compound; case; method; remark; internuclear distance r between the attacked indium and the leaving oxygen [angstrom]; distance between the attacked In and the Br of the molecule [angstrom]; d(Br_molecule–H_transferred) [angstrom]; interatomic distance between the departing O and the migrating H [angstrom]
amorphous In2O3; reaction In-O + HBr → In-Br + H-O of one molecule with one In-O bond, at one 2.24 Å bond picked for a low transition state, with the attacked In bonded to 5 O, and the leaving O to 4 In at angles of 97°, 101° and 135° to the bond, in the product; r²SCAN+rVV10; "a learned potential made the glass; other bonds change too; the molecule falls apart with no barrier"; 3.48; 2.70; 2.07; 0.98